amorphous mixed oxide of indium, gallium and zinc in the atomic proportions 1:4:1, O atom (bonded to 1 Ga and 2 Zn; 1.68 Å from the defect) at interstitial H (charge -1; as a hydroxyl; nearest metals Ga at 2.4 Å, Zn at 2.5 Å, Ga at 2.8 Å, In at 2.8 Å and Zn at 3.0 Å) | LAK on r2SCAN geometries (remark: such values missed their lab check; a learned potential made the glass; metals trap two of the electrons, and in HSE06 such forms are almost never as stable as charge +1) | ¹⁷O QCC (C_Q): -2.47 MHz
amorphous ternary oxide containing indium and gallium in a mole ratio of 2 to 1, O atom (bonded to 4 In at 2.15 to 2.34 Å), defect-free quenched configuration #7 | LAK on r2SCAN geometries (remark: such values missed their lab check; a learned potential made the glass) | ¹⁷O QCC (C_Q): 1.48 MHz
amorphous ternary oxide containing gallium and zinc in a mole ratio of 1 to 1, O atom (bonded to 2 Ga and 1 Zn; 3.60 Å from the defect) at an O vacancy with one H 3.9 Å away (charge -1; as H on metal; the missing O was bonded to 3 Ga; the metals nearest to the vacant site are Ga at 1.3 Å, Ga at 1.5 Å, Zn at 1.8 Å, Zn at 3.2 Å and Zn at 3.3 Å) | HSE06 on r2SCAN geometries (remark: such values missed their lab check; a learned potential made the glass; metals trap two of the electrons) | ¹⁷O QCC (C_Q): 5.71 MHz
amorphous In-Ga-Zn oxide (In:Ga:Zn = 2:3:1), O atom (bonded to 1 In and 2 Ga at 1.83 to 2.16 Å), defect-free, quenched sample 3 | r2SCAN with semicore states (remark: such values missed their lab check; a learned potential made the glass) | ¹⁷O QCC (C_Q): 4.80 MHz
amorphous mixed oxide of indium, gallium and zinc in the atomic proportions 3:2:1, O atom (bonded to 2 In, 1 Ga and 1 Zn at 1.91 to 2.37 Å), defect-free quenched configuration #7 | LAK on r2SCAN geometries (remark: such values missed their lab check; a learned potential made the glass) | ¹⁷O QCC (C_Q): -2.98 MHz
amorphous ternary oxide containing gallium and zinc in a mole ratio of 2 to 1, O atom (bonded to 2 Ga and 1 Zn; 2.61 Å from the defect) at an O vacancy holding two H (charge +2; as one H on metal and a hydroxyl; the missing O was bonded to 2 Ga and 2 Zn; nearest metals Ga at 1.7 Å, Ga at 2.3 Å, Zn at 2.4 Å, Zn at 2.5 Å and Ga at 3.5 Å) | LAK on r2SCAN geometries (remark: such values missed their lab check; a learned potential made the glass) | ¹⁷O QCC (C_Q): 5.57 MHz
amorphous ternary oxide containing gallium and zinc in a mole ratio of 1 to 5, O atom (bonded to 1 Ga and 3 Zn; 3.87 Å from the defect) at an O vacancy with one H 2.8 Å away (charge -1; as H on metal; the missing O was bonded to 1 Ga and 2 Zn; the metals nearest to the vacant site are Zn at 1.5 Å, Ga at 1.6 Å, Zn at 1.9 Å, Zn at 3.2 Å and Zn at 3.5 Å) | HSE06 on r2SCAN geometries (remark: such values missed their lab check; a learned potential made the glass; metals trap two of the electrons, and in HSE06 such forms are almost never as stable as charge +1) | ¹⁷O QCC (C_Q): 2.77 MHz
amorphous ternary oxide containing indium and gallium in a mole ratio of 1 to 5, O atom (neighbours Ga at 1.81 Å (which has 4 O), Ga at 1.89 Å (5 O), Ga at 2.00 Å (4 O); 2.4 Å from the defect) at an O vacancy with one H 4.1 Å away (charge +1; as H on metal; the missing O was bonded to 3 Ga; the metals nearest to the vacant site are Ga at 2.2 Å, Ga at 2.6 Å, Ga at 2.9 Å, Ga at 3.1 Å and Ga at 3.1 Å) | HSE06 on r2SCAN geometries (remark: such values missed their lab check; a learned potential made the glass) | ¹⁷O QCC (C_Q): 4.03 MHz | electric-field-gradient (EFG) asymmetry η: 0.75
amorphous InGaZnO4 (cooled at 3 K/ps), O atom (bonded to 2 In and 2 Ga; 3.56 Å from the defect) at an O vacancy (charge +2; the missing O was bonded to 1 In, 1 Ga and 1 Zn; nearest metals In at 2.1 Å, Ga at 2.4 Å, Zn at 2.7 Å, Ga at 3.6 Å and Ga at 3.7 Å) | HSE06 on r2SCAN geometries (remark: such values missed their lab check; a learned potential made the glass; includes a lasting rearrangement of the glass) | ¹⁷O QCC (C_Q): -2.99 MHz
amorphous mixed oxide of indium, gallium and zinc in the atomic proportions 1:2:1, O atom (bonded to 2 In, 1 Ga and 1 Zn; to 2 In and 1 Ga without the defect; 3.26 Å from the defect) at interstitial H (charge -1; as a hydroxyl; nearest metals In at 2.5 Å, Zn at 2.6 Å, In at 2.7 Å, In at 2.7 Å and Zn at 2.8 Å) | LAK on r2SCAN geometries (remark: such values missed their lab check; a learned potential made the glass; it may ionize in a larger cell; metals trap two of the electrons, and in HSE06 such forms are almost never as stable as charge +1; includes a lasting rearrangement of the glass) | ¹⁷O QCC (C_Q): -1.86 MHz